Computed values

Q: What does r2SCAN+rVV10 give for BiAlS3 in Ama2?
A: The hull distance is 50 meV per atom, the atomisation energy per atom is 3.91 eV atom⁻¹, the ρ is 4.30 g/cm^3 and the spin-orbit-corrected formation energy per atom is -0.738 eV atom⁻¹.

Task: estimate the r²SCAN result for Ag7Ga2 in P-31m.
Answer: interband contribution to ε2 at 0.5 eV 78, interband contribution to ε2 at 0.75 eV 46, interband contribution to ε2 at 1 eV 32, interband contribution to ε2 at 1.25 eV 28, interband contribution to ε2 at 1.5 eV 26 and interband contribution to ε2 at 2 eV 11

Task: estimate the r²SCAN result for Sc3GeTe2 in C2/c.
Answer: Sc-3d N(EF) per eV per Sc atom 0.69, Ge-4s N(EF) per eV per Ge atom 0.002, Ge-4p N(EF) per eV per Ge atom 0.071, Te-5s N(EF) per eV per Te atom 0.003 and Te-5p N(EF) per eV per Te atom 0.050

Task: estimate the r²SCAN result for CaPtIn5 in P4/mmm.
Answer: density of states at the Fermi level 0.33 per eV per atom